## Si(100)-(2×1), with one H on each dimer atom, then modified (added HCl: 1.7 per nm²), recoil ejection of H from the surface, kick along the outward normal to the H atom, which has 1 H-Si bond to the surface and lies 0.56 Å below the highest atom, 1.18 nm² cell at 0 K, one trajectory after a recoil of 3.701 eV
r2SCAN molecular dynamics results
ΔE_pot at 2.14 fs: 1.11 eV
ΔE_pot at 4.95 fs: 2.49 eV
ΔE_pot at 9.2 fs: 3.12 eV
ΔE_pot at 15.3 fs: 3.38 eV

## reconstructed clean monoclinic HfO2(001) in which each replaced O then gave way to 2 F, at 2.8 per nm², recoil ejection of HfF from the surface, kick along the outward normal to the group HfF as a whole with ligands that it shared with its neighbours, which has 4 Hf-O, 1 Hf-F and 1 F-Hf bonds to the surface and whose Hf lies 1.21 Å below the highest atom, 1.06 nm² cell at 0 K, one trajectory after a recoil of 21.16 eV
r2SCAN molecular dynamics results
ΔE_pot at 13.07 fs: 1.97 eV
ΔE_pot at 23.72 fs: 3.54 eV
ΔE_pot at 37.65 fs: 5.84 eV
ΔE_pot at 52.64 fs: 8.49 eV
ΔE_pot at 69.54 fs: 11.10 eV
ΔE_pot at 90.71 fs: 11.87 eV